Ag2PdNiO4 in P2/m; DFT-PBEsol; E_f: -0.4 eV/atom
GaAlIn2Te4 in P1; DFT-r2SCAN; Voigt–Reuss–Hill shear modulus: 12.91 GPa; Hill-averaged Young's modulus: 31.47 GPa; VRH Poisson's ratio: 0.219; polycrystalline longitudinal sound velocity: 2.599 km/s; shear sound speed (polycrystalline): 1.559 km/s
CaLaNi2Si4 in Amm2, at 2 GPa; PET-MAD-S 1.6 (machine-learned potential) (remark: without LO-TO splitting); highest optical phonon frequency at Γ: 384 1/cm
Al5Mn in P-62m; PET-OMat-S (machine-learned potential); C44: 56.50 GPa; VRH Poisson's ratio: 0.250; polycrystalline longitudinal sound velocity: 7.244 km/s; shear sound speed (polycrystalline): 4.183 km/s; θ_D from elastic constants: 567.7 K
Mg3CaSi2 in Pn-3m; PET-OMAD-S (machine-learned potential); B_0: 46 GPa
ZnAgAsO4 in I-4, biaxial ε_∥ = +0.75%, (001) plane; DFT-PBEsol; strain energy: 0.328 meV/atom; mean in-plane stress (negative in compression): 0.478 GPa
GaMg in Pm-3m; DFT-r2SCAN; electronic density of states near the Fermi level (within about 0.2 eV): 0.319 states/eV per atom; average v_F: 15.02 10⁵ m/s; direction-averaged Drude plasma frequency: 10.44 eV; (ρλ)_avg over directions: 7.193 10⁻¹⁶ Ω m²
Ge4AsP3 in I4mm; DFT-HSE06; electronic density of states near the Fermi level (within about 0.2 eV): 0.212 states/eV per atom
Al2Ga2PSb3 in Cm; DD-r2SCANH; calculated direct band gap: 1.170 eV
LiAgSrSi2 in I-4m2, lattice parameters set to SrAgCuSi2 values; DFT-PBEsol; basal-plane resistivity due to electron-phonon scattering at 300 K: 17.76 μΩ cm; phonon contribution to the c-axis resistivity at 300 K: 11.94 μΩ cm; electron-phonon coupling strength λ: 0.362; electron mean free path at 300 K: 9.549 nm
In3AgAs2Te2 in P-4m2; DFT-r2SCAN; volume per atom: 31 Å³/atom
SnSi7 in Pmm2, pressurized to 1 GPa; DFT-r2SCAN; volume per atom: 21 Å³/atom
CdPb4TeSe4 in I4/m; DFT-PBEsol; max. Γ phonon freq. (computed cell): 133.3 1/cm
Ga4PAs2Sb in Pmm2; DFT-r2SCAN; volume per atom: 24 Å³/atom
TlEr2La in P4/mmm; MACE-MPA-0 (machine-learned potential); B_0: 48 GPa
Ga2In3As5 in Imm2; DFT (LDA) (remark: doubtful: it includes the strain energy of another functional's geometry); E_f: -0.2 eV/atom